First-principles data

1. VTe2, sheet: PBE+D3(BJ) formation energy -0.2 eV/atom
2. InS, 2D sheet, two layers, parallel, S over S: HSE06 ionization potential 6.7 eV
3. LuSbPNF2 (No. 25), 1 + 1 superlattice: PET-MAD-S 1.6 (machine-learned potential) highest zone-centre vibration of the computed cell 556.3 cm⁻¹
4. Pb4MnFeSe4Te2 (P3m1), 1 + 1 superlattice: WC density of states within about 0.4 eV of the Fermi level 0.384 states/eV per atom, spin polarisation near the Fermi level -52.62 %, largest spin moment on one atom 4.530 μB
5. Bi2AuAgBa2 (No. 187), 1 + 1 superlattice: PBE formation energy -0.7 eV/atom
6. PtTe, 2D sheet, two layers, turned 180°, Te over Pt: rev-vdW-DF2 density of states within about 0.2 eV of the Fermi level 0.519 states/eV per atom, binding energy of the two layers 0.527 J/m²
7. WSSe, sheet: LDA+SOC calculated band gap 1.4 eV
8. HfSTe, 2D sheet: PBE+D3(BJ) lattice constant a 3.756 Å, mean distance to the nearest neighbour 2.651 Å, height between the outermost atoms 3.218 Å